Calculated properties

Q: What does rev-vdW-DF2 give for Zn₁ on CH3-passivated Si(111) (one CH3 per top Si atom) (remark: the same calculation in r2SCAN+rVV10 missed its lab check on metal adatoms)?
A: The adsorption energy from the free atom, in one structure with a surface group's bond to H opened is 0.573 eV.